First-principles data

When the Li<sub>Mn</sub> defect in cubic TiVWMn (space group #216) (substituted fraction x = 1/8) is calculated with vdW-DF-C09 (remark: doubtful: it includes the strain energy of another functional's geometry), the substitution energy is 2.4 eV.
When Cr substituting for Nb in L12 NbRu3 (space group Pm-3m) (1 in 8) is calculated with r2SCAN (remark: doubtful), the substitution energy is 1.4 eV.
When the S<sub>P</sub> defect (7-fold site) in hexagonal Na<sub>6</sub>WP<sub>4</sub> (space group #186) (substituted fraction x = 1/16) is calculated with r2SCAN+D3(BJ)-ATM (remark: doubtful: it includes the strain energy of another functional's geometry), the substitution energy is -0.9 eV.
We ran HSE06 on the Pd<sub>Co</sub> defect in cubic CoNiAs (space group #216) (substituted fraction x = 1/8) and found that its substitution energy is -0.5 eV.
When the In<sub>Si</sub> defect in hexagonal Mn<sub>2</sub>Ni<sub>3</sub>Si (space group #194) (substituted fraction x = 1/6) is calculated with HSE06, the substitution energy is 2.0 eV.
When the Pd<sub>Cu</sub> defect (site 1 of 3) in hexagonal AuCu<sub>6</sub>Sn<sub>5</sub> (space group #187) (substituted fraction x = 1/18) is calculated with r2SCAN (remark: doubtful), the substitution energy is -1.1 eV.
When the Cu<sub>Mn</sub> defect in rhombohedral MnFe<sub>4</sub> (space group #166) (substituted fraction x = 1/7) is calculated with PBEsol, the substitution energy is 0.5 eV.
We ran HSE06 on the Ni<sub>Li</sub> defect (site 1 of 2) in rhombohedral Li<sub>2</sub>PbF<sub>6</sub> (space group #146) (substituted fraction x = 1/8) (remark: doubtful: it includes the strain energy of another functional's geometry) and found that its substitution energy is 2.1 eV.
We ran PBEsol on Sn substituting for Ga in GaAl5 (space group P-6m2) (1 in 4) and found that its substitution energy is 0.5 eV.
When O substituting for F (site 1 of 2) in NaCoF3 (space group Cmcm) (1 in 18) is calculated with HSE06 (remark: doubtful: the run may have ended in a false, metastable or unconverged electronic or spin state), the substitution energy is 2.7 eV.
When the Al<sub>Zn</sub> defect (next to 2 Ag, 2 Ti and 8 Zn) in tetragonal TiAgZn<sub>6</sub> (space group #123) (substituted fraction x = 1/24) is calculated with PBEsol, the substitution energy is 0.0 eV.
When the Hg<sub>Ga</sub> defect (site 2 of 3) in monoclinic Ga<sub>3</sub>Al<sub>5</sub>As<sub>7</sub>Sb (space group #8) (substituted fraction x = 1/6) is calculated with AM05 (remark: doubtful: it includes the strain energy of another functional's geometry), the substitution energy is 1.4 eV.
When the Ta<sub>Sb</sub> defect in rhombohedral Sb<sub>2</sub>Se<sub>2</sub>Te (space group #166) (substituted fraction x = 1/14) is calculated with r2SCAN+rVV10 (remark: doubtful), the substitution energy is -0.2 eV.
We ran PBEsol on the Cl<sub>O</sub> defect (site 4 of 4) in tetragonal BaSnTi<sub>2</sub>O<sub>6</sub> (space group #99) (substituted fraction x = 1/24) and found that its substitution energy is 3.0 eV.
When the Mo<sub>V</sub> defect in cubic VW (space group #221) (substituted fraction x = 1/16) is calculated with PBEsol, the substitution energy is -0.1 eV.
We ran r2SCAN+rVV10 on the As<sub>Se</sub> defect (site 1 of 5) in trigonal TaW<sub>3</sub>Se<sub>5</sub>Te<sub>3</sub> (space group #156) (substituted fraction x = 1/15) and found that its substitution energy is 1.4 eV.
We ran r2SCAN+SOC on the Hf<sub>Sc</sub> defect in hexagonal ScAgGa (space group #194) (substituted fraction x = 1/12) (remark: doubtful: it includes the strain energy of another functional's geometry) and found that its substitution energy is 0.7 eV.
When the In<sub>Ga</sub> defect in tetragonal Mg<sub>5</sub>GaSn (space group #123) (substituted fraction x = 1/8) is calculated with PET-MAD-S 1.6 (machine-learned potential), the substitution energy is 0.3 eV.
When Te substituting for Mg in MgO2 (space group Pa-3) (1 in 16) is calculated with PBEsol, the substitution energy is 8.1 eV.
We ran r2SCAN on the Sc<sub>Ti</sub> defect in hexagonal TiS (space group #187) (substituted fraction x = 1/18) and found that its substitution energy is -0.4 eV.
We ran vdW-DF2 on the S<sub>Te</sub> defect (next to 4 Cd) in monoclinic ordered Cd<sub>0.6</sub>Hg<sub>0.4</sub>Te (space group #8) (substituted fraction x = 1/15) (remark: doubtful: it includes the strain energy of another functional's geometry) and found that its substitution energy is -0.4 eV.
When the Al<sub>Sn</sub> defect in cubic Ti<sub>3</sub>Sn (space group #221) (substituted fraction x = 1/8) is calculated with PBEsol, the substitution energy is 0.2 eV.
When the Fe<sub>Ga</sub> defect (next to 4 N) in trigonal Ga<sub>2</sub>AlN<sub>2</sub>P (space group #156) (substituted fraction x = 1/8) is calculated with PBEsol, the substitution energy is 1.5 eV.
We ran r2SCAN on V substituting for Mn in MgMnAu2 (space group P4/mmm) (1 in 8) and found that its substitution energy is 0.9 eV.